First-principles data

| compound | space group | method | electron–phonon coupling constant λ | relative contribution of the three lowest phonon branches to λ [%] | T$_c$ [K] | superconducting critical temperature T$_c$ (anisotropic calculation) [K] | phonon-enhanced Sommerfeld coefficient [mJ/(K² mol of formula units)] | spin-summed density of states at the Fermi energy [per eV per atom] |
|---|---|---|---|---|---|---|---|---|
| tungsten mononitride (WN) | Cm | PBEsol+SOC | 0.14 | 42 | 0.00 | 0.00 | 0.61 | 0.11 |